Simulation summary

Within r2SCAN meta-GGA, ScPdIn [P-62m] is found to have an enthalpy of formation of -0.81 eV/atom.
Within r2SCAN+rVV10, ThPSe [P21/c] is found to have an enthalpy of formation of -1.70 eV/atom.
layered LiRhO2 was studied in r2SCAN+rVV10, where its enthalpy of formation equals -1.46 eV/atom.
orthorhombic magnesium germanium nitride [Pna21] was studied in DFT (PBE), where its enthalpy of formation equals -0.55 eV/atom.
Within r2SCAN meta-GGA, Ba2Mn3As2O2 [I4/mmm] is found to have an enthalpy of formation of -1.64 eV/atom.
Within HSE06 hybrid DFT, Ac3AgGeS7 [P63] is found to have an enthalpy of formation of -1.74 eV/atom.
NH4HPI3 [P-1] was studied in r2SCAN+D4, where its enthalpy of formation equals -0.29 eV/atom.
LiFeO3 [R3c] was studied in r2SCAN+U, where its enthalpy of formation equals -1.32 eV/atom.
Within rev-vdW-DF2, RbGeCl3 (rubidium germanium trichloride) [R3c] is found to have an enthalpy of formation of -1.47 eV/atom.
Within r2SCAN meta-GGA, RbMo3O8 [P-3m1] is found to have an enthalpy of formation of -2.14 eV/atom.
Within r2SCAN+rVV10, MnTlAs [P4/nmm] is found to have an enthalpy of formation of -0.29 eV/atom.
Within r2SCAN meta-GGA, ScPt2Sn2 [P21/m] is found to have an enthalpy of formation of -0.85 eV/atom.